Calculated properties

Q: What does r²SCAN+rVV10 on rev-vdW-DF2 geometries give for an ordered monolayer of C6H6O (R-OH → RO* + ½ H2, R = phenyl) on bare Cu(111) (4.55 molecules per nm², 2 per cell) (remark: not checked against measurements)?
A: The reaction energy per molecule (from the uncoated surface and the gas, negative if favourable) is -0.75 eV and the work function of the uncoated surface is 4.96 eV.

Q: What does rev-vdW-DF2 give for an ordered monolayer of the amine C12H27N (R-NH2 → RNH2*, R = dodecyl) on clean Mo(110) single-crystal surface (3.58 molecules per nm², 1 per cell) (remark: not checked against measurements)?
A: The reaction energy per molecule (from the uncoated surface and the gas, negative if favourable) is -2.08 eV, the reaction energy per area (from the uncoated surface and the gas, negative if favourable) is -7.4 eV/nm² and the work function of the uncoated surface is 4.86 eV.

Task: estimate the r²SCAN+rVV10 on rev-vdW-DF2 geometries result for an ordered monolayer of the sulfonic acid C4H10O3S (R-SO3H → RSO3* + H*, R = butyl, H* on a surface anion) on pristine (111) face of Cu2O (4.84 molecules per nm², 3 per cell) (remark: not checked against measurements; a non-stoichiometric surface may be more stable; not every molecule is bonded to the surface; protons moved, so the layer isn't quite the equation's product; includes a rearrangement of the surface).
Answer: reaction energy per molecule (from the uncoated surface and the gas, negative if favourable) -2.04 eV

Q: What does BEEF-vdW on rev-vdW-DF2 geometries give for an ordered monolayer of the silanetriol C12H25F3O3Si (O-H* + R-Si(OH)3 → O-Si(OH)2R* + H2O, R = 12,12,12-trifluorododecyl) on α-quartz SiO2(0001) surface with a geminal silanol density of 9.7 nm⁻² (4.87 molecules per nm², 1 per cell) (remark: not checked against measurements; the silanes aren't cross-linked; includes a rearrangement of the surface)?
A: The reaction energy per molecule (from the uncoated surface and the gas, negative if favourable) is -0.76 eV.

Task: estimate the r²SCAN+rVV10 on rev-vdW-DF2 geometries result for an ordered monolayer of the thiol C4H10S (R-SH → RS* + H*, R = butyl, H* on a surface anion) on TiO2 (anatase, (101) surface, no adsorbates) (5.17 molecules per nm², 2 per cell) (remark: not checked against measurements; protons moved, so the layer isn't quite the equation's product).
Answer: reaction energy per molecule (from the uncoated surface and the gas, negative if favourable) -1.13 eV

Task: estimate the BEEF-vdW on rev-vdW-DF2 geometries result for an ordered monolayer of the sulfonic acid C18H38O3S (R-SO3H → RSO3* + ½ H2, R = octadecyl) on clean Ru(0001) single-crystal surface (3.17 molecules per nm², 1 per cell) (remark: not checked against measurements).
Answer: reaction energy per molecule (from the uncoated surface and the gas, negative if favourable) -2.34 eV and work function of the uncoated surface 5.23 eV

Q: What does optB88-vdW on rev-vdW-DF2 geometries give for an ordered monolayer of the phosphonic acid C11H25O3P (R-PO(OH)2 → RPO3H* + H*, R = undecyl, H* on a surface anion) on bare α-Al2O3(0001) (5.11 molecules per nm², 1 per cell) (remark: not checked against measurements; protons moved, so the layer isn't quite the equation's product; includes a rearrangement of the surface)?
A: The reaction energy per molecule (from the uncoated surface and the gas, negative if favourable) is -4.77 eV.

Q: What does rev-vdW-DF2 give for an ordered monolayer of the sulfonic acid C8H18O3S (R-SO3H → RSO3* + ½ H2, R = octyl) on clean Co(0001) single-crystal surface (3.81 molecules per nm², 1 per cell) (remark: not checked against measurements)?
A: The reaction energy per molecule (from the uncoated surface and the gas, negative if favourable) is -1.81 eV, the reaction energy per area (from the uncoated surface and the gas, negative if favourable) is -6.9 eV/nm² and the work function of the uncoated surface is 5.22 eV.

Task: estimate the BEEF-vdW on rev-vdW-DF2 geometries result for an ordered monolayer of the amine C12H27N (R-NH2 → RNH2*, R = dodecyl) on pristine (100) face of TiN (3.74 molecules per nm², 1 per cell) (remark: not checked against measurements).
Answer: reaction energy per molecule (from the uncoated surface and the gas, negative if favourable) -0.99 eV and work function of the uncoated surface 3.15 eV

Q: What does r²SCAN+rVV10 on rev-vdW-DF2 geometries give for an ordered monolayer of the thiol C11H22S (R-SH → RS* + ½ H2, R = undec-10-enyl) on clean W(110) single-crystal surface (4.72 molecules per nm², 1 per cell) (remark: not checked against measurements)?
A: The reaction energy per molecule (from the uncoated surface and the gas, negative if favourable) is -3.44 eV and the work function of the uncoated surface is 5.02 eV.

Task: estimate the BEEF-vdW on rev-vdW-DF2 geometries result for an ordered monolayer of the alkene C14H28 (Si-H* + R-CH=CH2 → Si-CH2CH2R*, R = dodecyl) on Si(111), with one H on each top Si atom (3.13 molecules per nm², 2 per cell) (remark: not checked against measurements).
Answer: reaction energy per molecule (from the uncoated surface and the gas, negative if favourable) -1.91 eV

Q: What does BEEF-vdW on rev-vdW-DF2 geometries give for an ordered monolayer of the phosphonic acid C8H19O3P (R-PO(OH)2 → RPO3H* + ½ H2, R = octyl) on bare Ta(110) (5.21 molecules per nm², 2 per cell) (remark: not checked against measurements)?
A: The reaction energy per molecule (from the uncoated surface and the gas, negative if favourable) is -2.82 eV and the work function of the uncoated surface is 5.01 eV.

Q: What does r²SCAN+rVV10 on rev-vdW-DF2 geometries give for an ordered monolayer of the phosphonic acid C12H24F3O3P (R-PO(OH)2 → RPO3H* + H*, R = 12,12,12-trifluorododecyl, H* on a surface anion) on (001) face of bare monoclinic WO3 (3.69 molecules per nm², 2 per cell) (remark: not checked against measurements; protons moved, so the layer isn't quite the equation's product)?
A: The reaction energy per molecule (from the uncoated surface and the gas, negative if favourable) is -3.05 eV.

Task: estimate the BEEF-vdW on rev-vdW-DF2 geometries result for an ordered monolayer of the amine C18H39N (R-NH2 → RNH2*, R = octadecyl) on (-111) face of bare monoclinic ZrO2 (4.51 molecules per nm², 2 per cell) (remark: not checked against measurements).
Answer: reaction energy per molecule (from the uncoated surface and the gas, negative if favourable) -1.61 eV

Task: estimate the rev-vdW-DF2 result for an ordered monolayer of the thiol C12H26S (R-SH → RS* + ½ H2, R = dodecyl) on clean Pt(111) single-crystal surface (5 molecules per nm², 1 per cell) (remark: not checked against measurements).
Answer: reaction energy per molecule (from the uncoated surface and the gas, negative if favourable) -2.34 eV, reaction energy per area (from the uncoated surface and the gas, negative if favourable) -11.7 eV/nm² and work function of the uncoated surface 5.98 eV

Q: What does r²SCAN+rVV10 on rev-vdW-DF2 geometries give for an ordered monolayer of the silanetriol C4H12O3Si (O-H* + R-Si(OH)3 → O-Si(OH)2R* + H2O, R = butyl) on β-Si3N4(0001) surface with 6.0 OH/nm² and 6.0 NH/nm² (4 molecules per nm², 2 per cell) (remark: not checked against measurements; the silanes aren't cross-linked)?
A: The reaction energy per molecule (from the uncoated surface and the gas, negative if favourable) is -0.81 eV.